Simulation summary

When the 197Au Mössbauer spectrum of YPdAuZn (space group R3m) is calculated with r2SCAN, the Au quadrupole splitting is 1.92 mm/s, the electric field gradient Vzz at Au is 18.1 ×10²¹ V/m² and the asymmetry parameter of the electric field gradient at Au is 0.00.
When the 197Au Mössbauer spectrum of Co2AuTa4Se12 (space group C2/m, No. 12) is calculated with r2SCAN+rVV10, the Au quadrupole splitting is 1.60 mm/s, the electric field gradient Vzz at Au is 15.0 ×10²¹ V/m² and the asymmetry parameter of the electric field gradient at Au is 0.11.